Simulation summary

formula	symmetry	case	functional	remark	result	expt.
Al2 Ga1 P3	P3m1, #156	gallium-site silicon, 1-in-4 replacement	rev-vdW-DF2	-	calculated largest eigenvalue gap in the neighborhood of the Fermi level 1.359 eV; calculated electronic gap between occupied and empty levels 0.000 eV	-
cadmium metal	I4/mmm, #139	(001) surface plane, 4.3 Å slab	PBEsol	doubtful	average DOS within approximately ±0.2 eV of the Fermi level 0.542 states/eV per atom	-
lithium gallium sulfide	R3m, #160	lithium-site lead, 1-in-7 replacement	PBE+D3	doubtful: it includes the strain energy of another functional's geometry	substitution energy 2.9 eV	-
yttrium orthoaluminate	Pnma, #62	neutral vacancy on the aluminum sublattice, 40-atom cell, μ_i = μ_i(pure element)	PBE	-	formation energy E_f 11.8 eV	-
HfSn3Si2Ge2O16	Pmm2	-	PBE	-	V/N 11 Å³/atom	-
Hf1 Pt1 S4	P2/m, #10	ultrathin sheet, 1-layer slab	r²SCAN+rVV10	doubtful: the cell's symmetry or starting geometry may have kept it from a lower structure	CBM depth below vacuum 5.2 eV	-
Bi1 Sb1 Se3	R3m, #160	ultrathin sheet, 3-layer	HSEsol	-	calculated bandgap 0.7 eV	-
CuPt-ordered GaAlAs2	R3m	(11-20) surface, 12.1 Å film	revPBE+D3(BJ)	doubtful: it includes the strain energy of another functional's geometry	γ_surf 1.0 J/m²	-
Ag3Zn	C2/m	(010) surface, 5.7 Å film	LDA	-	average DOS within approximately ±0.2 eV of the Fermi level 0.312 states/eV per atom	-
S1 Se1 W1	P-6m2, #187	neutral sulfur on the tungsten site (next to 6 S), 24-atom cell, μ_i = μ_i(pure element)	PBE	doubtful: it includes the strain energy of another functional's geometry	formation energy E_f 5.7 eV	-
Rh3Pb2S2	R-3m	P substituting for S, 1 in 8	PBEsol	-	average DOS within approximately ±0.4 eV of the Fermi level 0.465 states/eV per atom	-
Au2 In1 Sb2 Sn1	R3m, #160	(11-20) surface plane, 9.7 Å slab	PBE	-	average nearest-neighbor distance 2.814 Å; film thickness (nucleus to nucleus) 7.773 Å; minimum nearest-neighbour distance 2.752 Å	-
hafnium titanate	Pmc21, #26	hafnium-site tantalum, 1-in-4 replacement	HSE06	doubtful: the run may have ended in a false, metastable or unconverged electronic or spin state	calculated largest eigenvalue gap in the neighborhood of the Fermi level 4.319 eV; calculated electronic gap between occupied and empty levels 0.000 eV; net μ_spin per cell 0.000 μ_B; maximum local spin moment 0.082 μ_B	HfTiO4 (orthorhombic, Pbcn): optical gap = 3.42 eV (film, annealed, indirect allowed transition, XPS Hf:Ti 0.38:0.62, optical absorption)
Hf1 Zr1	R-3m, #166	-	PBE	-	elastic stiffness coefficient c13 62.84 GPa; elastic stiffness coefficient c33 181.7 GPa; elastic stiffness coefficient c44 32.86 GPa; VRH Poisson's ratio 0.334; polycrystalline longitudinal sound velocity 3.967 km s⁻¹; polycrystalline shear wave velocity 1.982 km s⁻¹	-
Pt5Rh3	I4/mmm	neutral O interstitial, 32-atom cell, Pt-rich	r2SCAN	-	formation energy E_f 1.2 eV	-
YAl3P3N	Cm	-	MACE-MPA-0 (machine-learned potential)	-	incompressibility 84 GPa	-
Hf1 N3 Ti1 V1	Imm2, #44	(010) surface plane, 4.4 Å slab	r2SCAN	-	average DOS within approximately ±0.2 eV of the Fermi level 0.367 states/eV per atom; degree of spin polarisation around E_F -41.08 %	-
β-silicon nitride	-	silicon-site aluminum, 1-in-12 replacement	TPSS	doubtful: the moment doesn't fit the electron count, so bands are partly filled on this k-mesh	calculated largest eigenvalue gap in the neighborhood of the Fermi level 4.529 eV; calculated electronic gap between occupied and empty levels 0.000 eV	undoped Si3N4 (amorphous): band gap = 5.0 eV (stoichiometric)
C1 Hf1 N3 Zr3	R3m, #160	-	LDA	-	average DOS within approximately ±0.4 eV of the Fermi level 0.300 states/eV per atom	-
wurtzite boron arsenide	P63mc, #186	neutral boron on the arsenic site, As-rich limit, 36-atom supercell	SCAN	doubtful: it includes the strain energy of another functional's geometry	formation energy E_f 3.1 eV	-
La1 Mn1 Ru1 Si2	I-4m2, #119	(100) surface plane, 6.1 Å slab	PET-OMat-S (machine-learned potential)	-	γ_surf 1.7 J/m²	-
SnSi7C8	Cm	Sb substituting for Si (site 5 of 7), 1 in 14	LDA	-	calculated largest eigenvalue gap in the neighborhood of the Fermi level 1.533 eV; calculated electronic gap between occupied and empty levels 0.000 eV	-
Sb4 Se3 Te3	P-1, #2	-	PET-OMAD-S (machine-learned potential)	-	incompressibility 32 GPa	-
Pd1 Pt1 Si2	Pmc21, #26	-	PBE	-	incompressibility 162 GPa	-
ilmenite NiTiO3	R-3	(0001) surface, 18.4 Å film	PBEsol	doubtful: it includes the strain energy of another functional's geometry	γ_surf 1.4 J/m²	-
Al4PAs2Sb	Pm	Ge substituting for As (site 1 of 2), 12.5% Ge	PBEsol	-	a 6.698 Å; unit-cell parameter b 3.997 Å; unit cell dimension c 7.083 Å; ⟨d_NN⟩ (dopant site, 4-fold coordination) 2.439 Å; per-atom volume change ΔV/V_0 -0.010 %	-
Pb5S3Se2	Immm	(010) surface, 12.2 Å film	PW91	-	CBM depth below vacuum 3.2 eV	-
Nb1 O10 Sb3	Cm, #8	-	PBE	doubtful: it includes the strain energy of another functional's geometry	formation energy from the elements -1.6 eV per atom	-
Ge1 Mg2 O6 Ti1	R3, #146	-	SevenNet-l3i5 (machine-learned potential)	-	polycrystalline shear wave velocity 4.323 km s⁻¹; Debye temperature Θ_D from the average sound velocity 659.5 K	-
VFe2Al	Fm-3m	(110) surface, 8.0 Å film	PBEsol	doubtful	electron work function 4.8 eV	-
Mo1 S2 Se2 W1	P-6m2, #187	tungsten-site niobium, 1-in-4 replacement	r2SCAN	doubtful: it includes the strain energy of another functional's geometry	substitution energy -0.7 eV	-
Nb2 S1 Se7 W2	Pm, #6	selenium-site antimony (site 7 of 7), 14.3% Sb-doped	GFN1-xTB (tight binding)	-	average DOS within approximately ±0.4 eV of the Fermi level 0.571 states/eV per atom	-